DFT results

Li2Ge2S5 (Imm2) was studied in r2SCAN+rVV10, where its theoretical band gap E_g equals 1.59 eV.
Within r2SCAN, dimagnesium silicate (Cmc21) is found to have a theoretical band gap E_g of 5.75 eV. As measured, Mg2SiO4 (forsterite, Pnma) has a band gap of 8.7 eV (300 K, normal-incidence specular reflectance).